First-principles data

[HSE06 ΔSCF on r2SCAN+rVV10 geometries] α-cristobalite SiO2(101) with 4.9 single silanols per nm², Si atom (in C3H9O3Si; bonded to 3 C, and to O of the surface) of the adsorbed product of the step O-SiMe3* + O3 → O-SiMe2(CH2-OOOH)* (earlier: SiMe3(NMe2) binds at O-H and loses NMe2 as HNMe2), coverage 0.61 per nm² (remark: not checked against measurements; the product may have lower forms): core-level Si 2p3/2 binding-energy shift (relative to Si bonded to N and 3 C in gaseous SiMe3(NMe2)) = 0.86 eV